formula	symmetry	system	functional	remark	result	lab value
orthorhombic InMg2N4Sb	Pmn21, no. 31	Ge(Sb), 1 in 4	PBEsol	-	substitutional energy 0.41 eV	-
ScHf3Ir12	P4/mmm	neutral Ir vacancy (site 3 of 5), 32-atom cell	r2SCAN	-	mean outward NN displacement Δr around the defect -0.026 Å; maximum atomic displacement in the host lattice 0.059 Å	-
monoclinic GaRu4Zr3	C2/m, no. 12	-	r2SCAN	-	lattice constant a 7.833 Å; lattice parameter b 4.524 Å; c lattice constant 7.825 Å; density 9.502 g/cm^3; average nearest-neighbor distance ⟨d_NN⟩ 2.709 Å; average bond length from Zr to its 8 closest atoms 2.768 Å	-
triclinic AgGa2La8	P-1, no. 2	Ga(i)×, 33-atom cell	OFR2	doubtful: the average over energy may be far from the value at the Fermi level itself, and can even change the other way	mean density of states in a window of roughly ±0.4 eV centred on E_F 1.052 states/eV per atom	-
delta′-Ti2N	I41/amd	Ta substituting for Ti, 1 in 20	HSE06	doubtful: it includes the strain energy of another functional's geometry	substitutional energy 0.78 eV	-
Hf2ZrTiSe8	P2	sheet, 2 layers	HSE06+D3	-	electron affinity 5.11 eV	-
cubic MnTa2W	Fm-3m, no. 225	(110) slab, 6.6 Å film	HISS	doubtful: it includes the strain energy of another functional's geometry	surface energy γ 2.14 J m⁻²	-
SrSnO3	Imma	Ge substituting for Sn, 1 in 6	HSE06	-	computed widest band gap in the vicinity of the Fermi level 3.336 eV; computed energy gap between occupied and unoccupied states 3.336 eV	undoped SrSnO3 (orthorhombic, Pnma): optical gap 3.88 eV (powder, UV-Vis reflectance)
monoclinic HfMgO7Ti2	C2, no. 5	Se(O) (site 1 of 4), 1 in 21	LDA	-	computed widest band gap in the vicinity of the Fermi level 2.438 eV; computed energy gap between occupied and unoccupied states 2.438 eV	-
monoclinic Ag2GeMgSe4	C2, no. 5	-	r2SCAN	-	atomic volume 25.8 Å^3/atom	-
Ti4V9	R-3m	neutral Ti vacancy (16-fold site), 52-atom cell, Ti-rich	HSE06	doubtful: it includes the strain energy of another functional's geometry	defect formation enthalpy ΔH_f 3.37 eV	-
orthorhombic ordered In0.625Ga0.375As	Pmm2, no. 25	P(As) (site 1 of 6), 1 in 16	PBEsol	doubtful	substitutional energy -0.06 eV	-
monoclinic Ba3Si4Zn4	C2/m, no. 12	Al(Zn) (4-fold site), 1 in 12	r2SCAN+D3(BJ)-ATM	-	mean density of states in a window of roughly ±0.4 eV centred on E_F 0.306 states/eV per atom	-
SnSi4C5	P3m1	-	LDA	-	computed widest band gap in the vicinity of the Fermi level 0.976 eV; computed energy gap between occupied and unoccupied states 0.976 eV	-
tetragonal AlZn7	I4/mmm, no. 139	(100) slab, 7.7 Å film	PET-MAD-S 1.6 (machine-learned potential)	-	surface energy γ 1.06 J m⁻²	-
RbIn4I5	I4/m	(100) surface, 10.9 Å film	HSE06	-	average nearest-neighbor distance ⟨d_NN⟩ 3.321 Å; distance between the top and bottom atomic planes of the slab 9.872 Å; closest atom–atom distance 3.203 Å	-